Calculations on a Zn atom (with a share of the trapped electrons; neighbours O at 1.85, 2.08 and 2.13 Å; nearest metal In at 2.53 Å; 4.87 Å from the defect) at interstitial H (charge -1; as a hydroxyl; nearest metals Zn at 2.1 Å, Ga at 2.3 Å, Ga at 2.5 Å, In at 2.9 Å and In at 3.2 Å) in amorphous InGaZnO4 (cooled at 270 K/ps) with r2SCAN (remark: such values missed their lab check; a learned potential made the glass; metals trap two of the electrons, and in HSE06 such forms are almost never as stable as charge +1; includes a lasting rearrangement of the glass) yield an electric quadrupole interaction constant C_Q(⁶⁷Zn) of -29.0 MHz and a quadrupolar asymmetry parameter ηQ of 0.43.
Calculations on a Zn atom (bonded to 4 O; to 5 O without the defect; 2.59 Å from the defect) at an O vacancy (charge 0; the missing O was bonded to 2 In, 1 Ga and 1 Zn; nearest metals In at 1.4 Å, Ga at 1.6 Å, In at 2.5 Å, Zn at 2.6 Å and Ga at 3.7 Å) in amorphous In-Ga-Zn oxide (In:Ga:Zn = 1:3:2) with LAK on r2SCAN geometries (remark: such values missed their lab check; a learned potential made the glass) yield an electric quadrupole interaction constant C_Q(⁶⁷Zn) of 26.2 MHz.